We ran phonons alone in r2SCAN, at 300 K on Hf5B6 in Cmmm and found that its electronic mean free path ℓ at T = 300 K calculated with r²SCAN is 8.2 nm.
When Sn3Se4 in R-3m is calculated with HSE06+D3, the total magnetic moment per atom is 0.00 μB/atom.
When stannite copper cadmium tin sulfide in I-42m is calculated with HSE06, the E_form is -0.54 eV atom⁻¹.
When ordered Mg0.5Hg0.5Te in I-42d (temperature: 300) is calculated with Boltzmann equation in r2SCAN, the orientationally averaged κ_lat at 300 K from r2SCAN is 0.804 W m⁻¹ K⁻¹, the lowest directional κ_L at 300 K (r2SCAN, phonon BTE) is 0.80 W m⁻¹ K⁻¹, the lattice thermal conductivity anisotropy ratio κ_max/κ_min at 300 K (BTE, r2SCAN) is 1.03, the average relative linewidth ⟨Γ/ω⟩ at 300 K from the r2SCAN phonon Boltzmann equation is 4.44 % and the Wigner coherence term as a fraction of the total lattice thermal conductivity at 300 K (r2SCAN, Boltzmann transport) is 10.28 %.